DFT results

## (110) surface of tungsten with a 2×1 superstructure of oxygen in threefold hollows at half-monolayer coverage, Mo atom (in C5MoO5; bonded to 5 C, and to O of the surface) of reacted Mo(CO)6 (split into C5MoO5 (on O) and CO (on W)), coverage = 0.88/nm2
r2SCAN+rVV10 results
remark: other products may be lower
min. Mo-C bond distance: 1.98 Å
Mo-C bond length (max): 2.09 Å
adsorbate–surface Mo–O bond length: 2.24 Å
height relative to the topmost heavy atom of the surface before adsorption: 2.0 Å